DFT-r2SCAN run on hydrogen interstitial (H_i) in a-In-Ga-Zn-O with In:Ga:Zn = 2:1:3, charge -1, with H bonded to Zn at 1.74 Å, In at 1.82 Å, and 2.49 Å from the nearest O (remark: a learned potential made the glass; this method's wavenumbers just missed their lab check) finished: top harmonic frequency among the H vibrations = 1707 cm-1, q_Bader(H) = -0.44 e
DFT-r2SCAN run on H_i in a-In-Sn-O (In:Sn = 9:1), charge -1, with H bonded to Sn at 1.72 Å, and 2.30 Å from the nearest O (remark: a learned potential made the glass; this method's wavenumbers just missed their lab check) finished: top harmonic frequency among the H vibrations = 1884 cm-1, q_Bader(H) = -0.36 e